First-principles data

reaction [NbOF2(OH)(H2O)2] (distorted octahedral, S = 0) → [NbOF2(OH)(H2O)] (trigonal bipyramidal, S = 0) in water, equation balanced using liquid H2O; PBE0-D3(BJ)/SMD//B3LYP-D4 with no outer waters (remark: not checked against measurements); standard Gibbs free energy change at 25 °C 10.9 kJ/mol